{"compound": "argon(110) [Fm-3m]/cadmium telluride (110) [F-43m] heterointerface", "method": "r2SCAN+rVV10 with HSE06 band edges", "band offset VBM(film) − VBM(substrate) [eV]": -5.69, "band offset CBM(film) − CBM(substrate) [eV]": 3.43}
{"compound": "scandium(III) telluride (001) [Fddd]/barium titanate (010) [Amm2] heterointerface", "method": "r2SCAN+rVV10 with HSE06 band edges", "band offset VBM(film) − VBM(substrate) [eV]": 3.09, "band offset CBM(film) − CBM(substrate) [eV]": -0.09}
{"compound": "sodium iodide (110) [Fm-3m]/gallium phosphide (110) [F-43m] heterointerface", "method": "r2SCAN+rVV10 with HSE06 band edges", "band offset VBM(film) − VBM(substrate) [eV]": -0.83, "band offset CBM(film) − CBM(substrate) [eV]": 1.43}
{"compound": "aluminum phosphide (110) [F-43m]/InGaN2(100) [Pmc21] [wurtzite (11-20)] heterointerface", "method": "r2SCAN+rVV10 with HSE06 band edges", "band offset VBM(film) − VBM(substrate) [eV]": 0.60, "band offset CBM(film) − CBM(substrate) [eV]": 1.27}